{"compound": "ThFeB4", "space_group": "Pbam", "method": "r2SCAN meta-GGA", "atomic volume [Å^3/atom]": 10.7}
{"compound": "Ag2Ga2TeS3", "space_group": "C2", "method": "r2SCAN meta-GGA", "atomic volume [Å^3/atom]": 23.5}
{"compound": "SrAgScTeO6", "space_group": "P21", "method": "r2SCAN meta-GGA", "atomic volume [Å^3/atom]": 12.5}
{"compound": "NaGaSi2N4", "space_group": "I-4", "method": "HSE06 hybrid DFT", "atomic volume [Å^3/atom]": 10.6}
{"compound": "Sc6Os6InGa16", "space_group": "Fm-3m", "method": "r2SCAN meta-GGA", "atomic volume [Å^3/atom]": 16.8}
{"compound": "BaTi3SbAs3", "space_group": "Fmmm", "method": "r2SCAN+rVV10", "atomic volume [Å^3/atom]": 21.7}
{"compound": "Cs2Te2", "space_group": "Cmmm", "method": "r2SCAN+rVV10", "atomic volume [Å^3/atom]": 44.2}
{"compound": "CsPa2P3", "space_group": "P-3m1", "method": "r2SCAN meta-GGA", "atomic volume [Å^3/atom]": 27.6}
{"compound": "Mg2InAlO5", "space_group": "R3m", "method": "r2SCAN meta-GGA", "atomic volume [Å^3/atom]": 11.3}
{"compound": "FeNiRh2Zn2", "space_group": "P-3m1", "method": "r2SCAN meta-GGA", "atomic volume [Å^3/atom]": 12.8}
{"compound": "Mn2FeRh4Sb", "space_group": "I41/amd", "method": "r2SCAN meta-GGA", "atomic volume [Å^3/atom]": 14.7}
{"compound": "KCuSc2S4", "space_group": "Cmcm", "method": "HSE06 hybrid DFT", "atomic volume [Å^3/atom]": 20.3}
{"compound": "LaGeO2N", "space_group": "C2/c", "method": "r2SCAN+rVV10", "atomic volume [Å^3/atom]": 15.5}
{"compound": "OsW17S36", "space_group": "Amm2", "method": "vdW-DF3-opt2", "atomic volume [Å^3/atom]": 17.9}
{"compound": "CsGdO2", "space_group": "R-3m", "method": "HSE06 hybrid DFT", "atomic volume [Å^3/atom]": 19.1}
{"compound": "ThTiN2", "space_group": "Pmmn", "method": "r2SCAN meta-GGA", "atomic volume [Å^3/atom]": 13.5}